DFT results

Calculations on a substitutional P impurity at the O site (PO) in β-Ga₂O₃ [C2/m] (3-fold O site (bonded to 2 tetrahedral Ga), q = -1, off-site P, without phonon–carrier scattering, defect density 1e20 cm⁻³, orientational average) with PBEsol (partly with r2SCAN force constants) + T-matrix and Boltzmann transport (remark: the same calculation in r2SCAN missed its lab check on dopants that give free carriers) yield a lattice thermal conductivity at 300 K with defect scattering from the mass difference only of 16.8 W/m-K.
Calculations on a short-circuited metal-insulator-metal stack (metal: Pt(111), insulator: wurtzite AlN(0001)) (t_FE = 16 cation layers, Pt (FCC) strained to match the FE, single domain, abrupt metal/FE interfaces) with HSE06 band edges on the r2SCAN+rVV10 line-up (remark: this method missed its lab check; an electrode reconstructed) yield a conduction-band offset from the electrode Fermi level (P away from the interface) of 3.58 eV, an E_C − E_F at the interface that the polarisation points towards of 3.58 eV, a p-type SBH (polarization away from the interface) of 2.09 eV and a hole SBH at the interface on the head side of the polarization vector of 2.09 eV.
Calculations on a pair made of an O vacancy and H at an interstitial site (V_O–Hᵢ) in α-quartz SiO₂ [P3₂21] (charge -1, atom: Si with 1 H at 1.53 Å, 3 O at 1.69 to 1.77 Å and 1 Si at 2.43 Å, 1.2 Å from the defect) with HSE06 ΔSCF on r2SCAN geometries (remark: such values missed their lab check; the frozen core may make Si's shifts 10 to 20% too large) yield a Si 2p XPS chemical shift relative to the defect-free host of -2.68 eV.
With collision-limit rate theory on ωB97M-V//ωB97X-D3(BJ), we obtain for the gas-phase ligand exchange Co(tmeda)Cl2 + AlH3 → CoH(tmeda)Cl + AlH2Cl (tmeda: tetramethylethylenediamine) (remark: not checked against measurements; no saddle was found, and the real rate may be far lower; the pair may be trapped as a complex) a log10 of an upper bound on the fraction of collisions that lead to reaction at 100 °C in the high-pressure limit of -1.3, a log10 of an upper bound on the fraction of collisions that lead to reaction at 200 °C in the high-pressure limit of -0.8, a log10 of an upper bound on the fraction of collisions that lead to reaction at 300 °C in the high-pressure limit of -0.5 and a log10 of an upper bound on the fraction of collisions that lead to reaction at 400 °C in the high-pressure limit of -0.3.
With PBEsol, we obtain for ε-Cu₃Sn [Pmmn] (after r2SCAN structural relaxation, unit cell with a < c < b) a mean Fermi velocity v_F of 10.7 ×10⁵ m/s.
With rev-vdW-DF2, we obtain for TaH₃ adspecies on the Si termination of TaSi₂(10-12) (remark: the surface itself rearranges) a d_min(Ta–Si), adsorbate Ta to surface Si of 2.53 Å, a minimum Ta(ads)-Ta(surf) bond distance of 2.78 Å, a d_min(H–Ta), adsorbate H to surface Ta of 1.92 Å and a d_max(Ta-H) within the adsorbate of 2.10 Å.
With optB88-vdW//rev-vdW-DF2, we obtain for CHCHCHC adspecies on the Si termination of CoSi₂(111) (remark: the same calculation in rev-vdW-DF2 missed its lab check) an E_f (vs. CH₄(g), H₂(g)) of 5.06 eV.
With ωB97X-D3(BJ), we obtain for the transition state of the gas-phase reaction Ru(C2H5)Cp(CO)2 + cyclo[CH2SiH2CH2SiH2] → Ru(CH2SiH2CH2SiH2CH2CH3)Cp(CO)2 (singlet path, step 2 of 2; second reactant: a molecular model of a carbosilane ring of two Si; surface modeled: a low-k organosilicate) a scissile Ru–C bond distance of 2.62 Å, a Ru-C Mayer bond order (bond broken by the reaction) of 0.14, a scissile Si–C bond distance of 3.54 Å, a Si-C Mayer bond order (bond broken by the reaction) of 0.00, a distance between the Ru and C atoms that become bonded in the reaction of 2.16 Å and a Mayer bond order of the new Ru–C bond made by the reaction of 0.76.
With ωB97X-D3(BJ), we obtain for the gas-phase conversion of GeH₄ to GeH₃SiH₃ via silylation by SiH₄ with release of H₂ a Ge-Si distance (new bond, first product) of 2.36 Å, a MBO(Ge–Si) for the new bond in the first product of 0.96, a Hirshfeld atomic charge of germanium in product 1 of 0.17 e, a bond length d_H-H (new bond in product 2) of 0.76 Å and a Mayer bond order (MBO) of the H–H bond formed in the second product of 1.00.
Calculations on the gas-phase reaction CH3C(CH2)NH2 → CH2CCH2 + NH3 with CCSD(T)//PBE0-D3(BJ) (remark: not checked against measurements) yield a reaction enthalpy at 298 K of 127.7 kJ/mol.
Calculations on splitting of chemisorbed Al(C₂H₅)₃F into adsorbed Al(C₂H₅)₃ and a fluorine adatom on Al-terminated RuAl(100) with rev-vdW-DF2 (remark: this method missed its lab check; only an estimate, as no saddle converged) yield a transition-state energy relative to the adsorbed reactant of 0.46 eV.
With HSE06 (relaxed in HSE06), we obtain for hydrogen interstitial (H_i) in a-In-Ga-Zn-O with In:Ga:Zn = 3:1:1 (sample #5, 168 atoms) (remark: a learned potential made the glass; not checked against measurements; the RPA puts such levels lower in energy) an E_c − E(+1/-1) between the ground-state sites of the two charge states (q = -1: hydride only) of -0.96 eV and a (+1/-1) charge transition level below the conduction band minimum, between the most stable site of each charge state of -0.52 eV.
With PBEsol, we obtain for rutile-structured TiO₂ with Ti-site Ge substitution (1 in 8 f.u.) (fully strained epitaxial (101) film on MoO₂, P1 phase, ideal rutile axes) (remark: not checked against measurements) a unit-cell dimension a of 4.643 Å, a b of 4.846 Å, a c of 2.905 Å, a formula-unit volume of 32.64 Å3 and a largest cell-angle deviation Δθ_max from 90° of 2.6 °.
With r2SCAN, we obtain for the (102)[010] symmetric tilt grain boundary in rutile TiO2 (remark: not checked against measurements; may depend on the cell's size) a grain-boundary energy, γ_GB of 0.888 J/m^2 and a grain boundary excess volume per unit area of 0.10 Å.
With scalar-relativistic MP2, we obtain for a pair of neutral Y and Xe atoms in vacuum (lowest electronic state found, unrestricted calculation) (remark: unlike r2SCAN's) a net number of unpaired electrons at 1.5 Å of 1.
Calculations on the reaction SiOH* → OH* + Si* on Si-terminated tetragonal MoSi2(112) with harmonic transition-state theory on r2SCAN+rVV10//rev-vdW-DF2 (remark: the same calculation in rev-vdW-DF2 missed its lab check on barriers) yield a base-10 logarithm of the per-site reverse rate constant in s⁻¹ at 300 °C and unit coverages of 0.9.
Calculations on the reaction Zn(acac)* + F* + Sn(acac)2(g) → Zn(acac)2* + SnF(acac)(g) at a top Zn atom (originally bonded to 5 F) on ZnF₂(110) surface (1.65 nm² surface cell) with r2SCAN+rVV10 (remark: not checked against measurements; a state may be metastable; crowded by its periodic images) yield a ligand uptake energy (negative = exothermic) of 0.16 eV.
With RPBE//rev-vdW-DF2, we obtain for the elementary step Al(CH₃CH(CH₂)CH₃)Cl* → Cl* + Al(CH₃CH(CH₂)CH₃)* on the Al/Ni termination of NiAl(110) (remark: no saddle was found on the path) a peak energy of the proposed reaction pathway with respect to the adsorbed reactant of 0.47 eV.
Calculations on ZnEt2 adsorbed on bare rutile SnO2(110) (molecular adsorbate, areal density 0.78 nm⁻²) with rev-vdW-DF2//r2SCAN+rVV10 (remark: not checked against measurements; the gap nearly closes, so it's sensitive to the cell and method; depends on the slab's thickness; at best metastable, as a reacted form is lower in r2SCAN+rVV10) yield a binding energy to the surface (negative if bound) of -1.29 eV.
With optB88-vdW//rev-vdW-DF2, we obtain for the reaction NiCp(NO)* → Ni(Cp)* + NO* on Ni/Si-terminated NiSi(111) (remark: this method puts whole depositions too far uphill) a ΔE_rxn (species adsorbed separately) of -0.95 eV.
Calculations on the etch step *MoOCl3 + *Cl → MoOCl4(g) (the Mo is an adatom, and takes Cl from the terrace) on Mo(110) with 5.4 Cl/nm² on the terrace (1.12 nm² surface cell) with rev-vdW-DF2//r2SCAN+rVV10 (remark: not checked against measurements; its electronic state is in doubt; the saddle may be that of another motion) yield a barrier height of 0.84 eV and a reverse barrier from the adsorbed products of 0.00 eV.
With RPBE//rev-vdW-DF2, we obtain for the reaction NH₃* + O* → NH₂* + OH* on the Ru(0001) surface (remark: not checked against measurements) a ΔE_rxn (species adsorbed separately) of 0.66 eV.
With r2SCAN, we obtain for an O atom (bonded to 3 In and 1 Zn at 1.92 to 2.19 Å) in amorphous indium gallium zinc oxide with an atomic ratio of In:Ga:Zn = 10:1:1 (quenched structure 4, no defects) (remark: such values missed their lab check; a learned potential made the glass; the sign means little, as η is near 1) a ¹⁷O quadrupolar coupling constant C_Q of 2.54 MHz and a η (EFG) of 0.90.
With r2SCAN+rVV10, we obtain for AlMe3 adsorbed on fluorinated monoclinic HfO2(001), with 7.6 bridging F per nm² (molecular adsorbate, areal density 0.95 nm⁻²) (remark: not checked against measurements; one of several forms of this termination; counts from the monomer, though the vapour can be largely dimers; the surface is metastable, as it has a lower form) a binding energy to the surface (negative if bound) of -1.77 eV.